Simulation summary

gaseous CH2SiH3, name: silylmethyl radical
functional: binary-encounter-Bethe (BEB) theory on G0W0 levels//ωB97X-D3(BJ)
remark: not checked against measurements
position of the maximum in the electron ionisation cross-section: 64 eV